First-principles data

1. orthorhombic SrYAgSSe2 in Cmcm, orthorhombic, (110)-oriented surface, 7.8 Å film: GGA-PBEsol CBM depth below vacuum 3.27 eV
2. tetragonal Hf-Nb-Ga compound Hf2NbGa in P4/mmm, tetragonal, (110)-oriented surface, 12.1 Å film: GGA-PBEsol DOS near EF (about ±0.2 eV) 1.136 states/eV per atom
3. rhombohedral Al3B2N5 in R3m, rhombohedral, neutral vacancy on the Al sublattice (V_Al) (site 2 of 3), 40-atom cell: r2SCAN+rVV10 total magnetic moment per cell 3 μ_B, maximum atom-resolved spin moment 0.657 μ_B
4. orthorhombic titanium vanadium oxide Ti3VO8 in Immm, orthorhombic, (010)-oriented surface, 9.7 Å film: r²SCAN surface energy 0.89 J m⁻²
5. BaSr5ZrO8 in Immm: HSE volume per atom 18.0 Å3/atom
6. SrCaSb in I4/mmm: HSE calculated widest band gap in the vicinity of the Fermi level 0.631 eV, calculated energy gap between occupied and unoccupied states 0.631 eV
7. orthorhombic tantalum tungsten selenide TaW3Se8 in Pmm2, orthorhombic: GFN1-xTB (tight binding) DOS near EF (about ±0.4 eV) 0.352 states/eV per atom
8. monoclinic Sr6S5Se in C2/m, monoclinic, substitutional Sc on the Sr site (Sc_Sr) (site 1 of 2), 1 in 24: HSE calculated energy gap between occupied and unoccupied states 0.000 eV
9. tetragonal neptunium silicide NpSi3 in P4/mmm, tetragonal: MS-B86bl DOS near EF (about ±0.4 eV) 1.105 states/eV per atom, maximum atom-resolved spin moment 2.391 μ_B
10. tetragonal Mn-Fe-Co compound Mn2FeCo in I4/mmm, tetragonal, (100)-oriented surface, 3.4 Å film: r²SCAN magnetic moment 3.18 μB per atom
11. tetragonal lanthanum nickel ruthenium germanide LaNiRuGe2 in I-4m2, tetragonal, (100)-oriented surface, 10.2 Å film: SOGGA DOS near EF (about ±0.2 eV) 0.479 states/eV per atom
12. tetragonal magnesium zinc nitride Mg2ZnN2 in I4/mmm, tetragonal, (110)-oriented surface, 13.3 Å film: TASK ionisation energy 4.11 eV